Simulation summary

* In3SbPAs (#156): PBE (remark: doubtful) shear modulus (Hill average) 20.92 GPa, Young's modulus (Hill average) 54.49 GPa, elastic constant C11 75.15 GPa, elastic constant C12 35.92 GPa, elastic constant C13 25.14 GPa, elastic constant C33 90.35 GPa
* CaZnGeBi2 (#187): LDA volume 28.9 Å³/atom
* Na5AgF6 (#10), +1.6% axial strain in the [100] direction: PBE lattice constant a 5.930 Å, lattice constant b 3.331 Å, lattice constant c 8.257 Å, density 3.429 g/cm³, mean distance to the nearest neighbour 2.352 Å, shortest distance from Ag to its first shell of neighbours 2.454 Å
* K2ZnSiSe4 (#82), with the lattice vectors of K2CdSiSe4: PBE computed smallest direct gap 2.006 eV
* PbGeCS (#156): LDA density of states within about 0.2 eV of the Fermi level 0.468 states/eV per atom, mean Fermi velocity 5.619 10⁵ m/s
* Bi2Te2S, sheet: PBE computed band gap 0.92 eV
* Mo2TiS5Se (#156): PBE+D3(BJ) volume 17.7 Å³/atom
* AlInO3 (R-3): SevenNet-0 (machine-learned potential) shear modulus (Hill average) 75.74 GPa, Young's modulus (Hill average) 198.6 GPa, elastic constant C11 306.5 GPa, elastic constant C12 138.3 GPa, elastic constant C13 104.5 GPa, elastic constant C33 277.6 GPa